Computed values

According to PET-MAD-S 1.6 (machine-learned potential), GaInNAs (R3m) (remark: without LO-TO splitting) has a maximum zone-center phonon frequency (no LO-TO splitting) of 509 1/cm.

According to DFT-PBEsol, ZrLa2BaO6 (P21/c) (remark: without LO-TO splitting) has a maximum zone-center phonon frequency (no LO-TO splitting) of 673 1/cm.

At the DFT-PBE level, TiMoN2 (P-6m2) (remark: without LO-TO splitting) shows a maximum zone-center phonon frequency (no LO-TO splitting) of 581 1/cm.

According to DFT-PBE, YScN2 (P4/mmm) (remark: without LO-TO splitting) has a maximum zone-center phonon frequency (no LO-TO splitting) of 512 1/cm.

According to MEAM (force field), NiPd (C2/m) (remark: without LO-TO splitting) has a maximum zone-center phonon frequency (no LO-TO splitting) of 245 1/cm.

According to PET-OMAD-S (machine-learned potential), Ti2NCl (P-6m2) (remark: without LO-TO splitting) has a maximum zone-center phonon frequency (no LO-TO splitting) of 484 1/cm.

At the MACE-MPA-0 (machine-learned potential) level, CoMoTa2 (Fm-3m) (remark: without LO-TO splitting) shows a maximum zone-center phonon frequency (no LO-TO splitting) of 230 1/cm.

According to PET-MAD-S 1.6 (machine-learned potential), ordered ZnSe0.2Te0.8 (I-4) (remark: without LO-TO splitting) has a maximum zone-center phonon frequency (no LO-TO splitting) of 203 1/cm.

At the PET-MAD-S 1.6 (machine-learned potential) level, HgCdSeTe (P3m1) (remark: without LO-TO splitting) shows a maximum zone-center phonon frequency (no LO-TO splitting) of 160 1/cm.

According to MACE-MPA-0 (machine-learned potential), PdPtSi2 (Pmc21) (remark: without LO-TO splitting) has a maximum zone-center phonon frequency (no LO-TO splitting) of 348 1/cm.

At the PET-OMAD-S (machine-learned potential) level, WNbO4 (Cmmm) (remark: without LO-TO splitting) shows a maximum zone-center phonon frequency (no LO-TO splitting) of 702 1/cm.

At the PET-OMat-S+D3(BJ) (machine-learned potential) level, SnZrS2Se2 (Pm) (remark: without LO-TO splitting) shows a maximum zone-center phonon frequency (no LO-TO splitting) of 313 1/cm.

According to SevenNet-0 (machine-learned potential), Ta2VN3 (P-62m) (remark: without LO-TO splitting) has a maximum zone-center phonon frequency (no LO-TO splitting) of 622 1/cm.

According to DFT-PBEsol, In5AlAs6 (Cm) (remark: without LO-TO splitting) has a maximum zone-center phonon frequency (no LO-TO splitting) of 328 1/cm.

At the PET-OMat-S (machine-learned potential) level, Mn2CdSi (P4/mmm) (remark: without LO-TO splitting) shows a maximum zone-center phonon frequency (no LO-TO splitting) of 330 1/cm.

At the EAM (force field) level, Co3Pd4 (C2/m) (remark: without LO-TO splitting) shows a maximum zone-center phonon frequency (no LO-TO splitting) of 245 1/cm.

According to PET-OMat-S+D3(BJ) (machine-learned potential), InSc2Y2N5 (C2/m) (remark: without LO-TO splitting) has a maximum zone-center phonon frequency (no LO-TO splitting) of 589 1/cm.

At the DFT-PBEsol level, SrPd2BiP (I4mm) (remark: without LO-TO splitting) shows a maximum zone-center phonon frequency (no LO-TO splitting) of 258 1/cm.

According to PET-OMat-S (machine-learned potential), CuNiSi (F-43m) (remark: without LO-TO splitting) has a maximum zone-center phonon frequency (no LO-TO splitting) of 307 1/cm.

According to PET-OMat-S (machine-learned potential), CuAgAs2Te2 (Pmn21) (remark: without LO-TO splitting) has a maximum zone-center phonon frequency (no LO-TO splitting) of 218 1/cm.

According to PET-OMat-S (machine-learned potential), NiPdSeTe (P3m1) (remark: without LO-TO splitting) has a maximum zone-center phonon frequency (no LO-TO splitting) of 192 1/cm.

According to DFT-PBEsol, AlGaNP (P3m1) (remark: without LO-TO splitting) has a maximum zone-center phonon frequency (no LO-TO splitting) of 668 1/cm.

At the MACE-MPA-0 (machine-learned potential) level, CuCo2 (C2/m) (remark: without LO-TO splitting) shows a maximum zone-center phonon frequency (no LO-TO splitting) of 251 1/cm.

According to r2SCAN+D3(BJ), SnZrS4 (P2/m) (remark: without LO-TO splitting) has a maximum zone-center phonon frequency (no LO-TO splitting) of 338 1/cm.

According to DFT-PBE, PdCdO2 (Pmna) (remark: without LO-TO splitting) has a maximum zone-center phonon frequency (no LO-TO splitting) of 555 1/cm.

At the SevenNet-0+D3(BJ) (machine-learned potential) level, InSb3SeTe5 (Pm) (remark: without LO-TO splitting) shows a maximum zone-center phonon frequency (no LO-TO splitting) of 167 1/cm.

According to PET-OMat-S (machine-learned potential), HfZr2Ni3Al3 (Amm2) (remark: without LO-TO splitting) has a maximum zone-center phonon frequency (no LO-TO splitting) of 328 1/cm.

At the DFT-PBE level, CdPdCa2 (Amm2) (remark: without LO-TO splitting) shows a maximum zone-center phonon frequency (no LO-TO splitting) of 187 1/cm.

At the PET-OMAD-S (machine-learned potential) level, YScInN3 (P3m1) (remark: without LO-TO splitting) shows a maximum zone-center phonon frequency (no LO-TO splitting) of 599 1/cm.

According to DFT-PBEsol, β-Sn3N4 (remark: without LO-TO splitting) has a maximum zone-center phonon frequency (no LO-TO splitting) of 765 1/cm.

According to DFT-PBE, Zn4CdS4Te (R3m) (remark: without LO-TO splitting) has a maximum zone-center phonon frequency (no LO-TO splitting) of 320 1/cm.

According to MACE-MPA-0 (machine-learned potential), SnNiCu2 (Cmcm) (remark: without LO-TO splitting) has a maximum zone-center phonon frequency (no LO-TO splitting) of 206 1/cm.